DFT results

Co₂SrB₂ (space group I4/mmm, tetragonal), gap: HSE06 by an index that was given by hand (remark: with an index that was given by hand) → reticle-induced offset in best focus between two pitches 13.8 nm, thickness needed to block 193 nm light to OD 3 76 nm, contrast of the reticle's dense line/space pattern 99.6 %, film refractive index at 193 nm 2.90, film k at 193 nm 1.33
YAsTe (space group Pnma, orthorhombic) by r2SCANh → magnetization M 0.00 μB per atom